Calculated properties

compound, space group, system, functional, remark, result
amorphous InGaZnO4 bearing 6.9 OH groups per square nanometer, -, "Al atom (in AlCl; bonded to Cl, and to 3 O of the surface) of the adsorbed product of the step O-H* + O-AlMeCl* → (O)2AlCl* + CH4 (earlier: AlMe2Cl monomer binds at O-H and loses Me as CH4), adsorption density 0.86 nm⁻²", HSE06 ΔSCF on r²SCAN+rVV10 geometries, "not checked against measurements; one small patch, and a learned potential made the glass; the surface is metastable, as it has a lower form; the product may have lower forms", ΔEB(Al 2p3/2) relative to gaseous Me2AlCl (reference Al bound to 2 C and Cl) -2.10 eV
Mo(CH2CHCH2)3 on O/Mo(110) at an O precoverage of 9.1 atoms/nm², -, A = 1.75 nm², rev-vdW-DF2, this method missed its lab check on clean surfaces, formation energy w.r.t. Mo(s) + CH4(g) + H2(g) 7.24 eV; ΔE_ads relative to the clean surface (positive = weaker adsorption) 1.71 eV
SnF4 (bulk), I4/mmm, etch reaction SnF4(s) + 3 H2(g) → SnH3F(g) + 3 HF(g), ωB97M-V//r²SCAN+rVV10, only r2SCAN+rVV10 has a lab check's verdict, overall ΔE per removed atom 2.69 eV
a-InZnO (In:Zn = 1:1), -, "Zn atom (bonded to 4 O; 3.74 Å from the defect) at an O vacancy holding one H (charge +1; as H on metal; the missing O was bonded to 1 In and 2 Zn; nearest metals Zn at 1.7 Å, Zn at 1.9 Å, In at 2.2 Å, Zn at 3.3 Å and Zn at 3.5 Å)", LAK on r²SCAN geometries, such values missed their lab check; a learned potential made the glass, C_Q(⁶⁷Zn) 22.0 MHz
thermal ALD of NiSi from sequential Ni(CO)4 and then SiH2Cl2 pulses on mixed Ni/Si-terminated NiSi(010) (b < a < c axis setting), -, "doses: 10 Pa for 2 s then 100 Pa for 10 s, with 5 s purges", a mean-field microkinetic model on r²SCAN+rVV10//rev-vdW-DF2 (worse than guessing on published processes), "this model missed its lab check; growth from the precursor alone may be false; the model has no sink for the precursor's carbon, so any that stays limits growth; saturation is unsure, as dense layers rebuild the surface; self-limited growth, off the film's composition, with solid SiO2 favoured", net areal density of Ni atoms added per cycle at 100 °C 24 atoms/nm²; net areal density of Si atoms added per cycle at 100 °C 12 atoms/nm²
Ir2 adsorbed on the fluorinated α-Al2O3(0001) surface with 15.3 bridging F atoms per nm², -, lowest-energy structure lying parallel to the surface, r²SCAN+rVV10, -, shortest Ir-Ir distance in the cluster 2.18 Å; distance to the nearest surface F atom 3.28 Å; cluster charge by Bader (QTAIM) partitioning 0.05 e; cluster net spin magnetic moment from Hirshfeld analysis 4.0 μ_B; cluster–substrate binding energy excluding the relaxation of the detached cluster (positive = bound) 0.29 eV
zinc-blende GaAs, -, "As_Ga–V_Ga pair, charge -2, spin 1/2, about Cs symmetry, nucleus: Ga with 4 As at 2.45 to 2.46 Å, 6.11 Å from the atom with the most spin, mean of 2 alike", r²SCAN on HSE06 geometries, the isotropic part lacks core polarization; in a test radical the isotropic part was over 25% off the all-electron value, ⁶⁹Ga isotropic hyperfine coupling 58.1 MHz; anisotropic part (A∥ − a_iso)/2 of the ⁶⁹Ga hyperfine interaction 1.71 MHz
rutile (TiO2), -, "Tc_Ti defect, charge -1, spin 1, about D2h symmetry, nucleus: O with 2 Ti at 1.94 to 1.95 Å and 1 Tc at 2.00 Å, 2.0 Å from the atom with the most spin, mean of 2 alike", HSE, -, integrated p spin density inside the atomic PAW sphere 0.020 electrons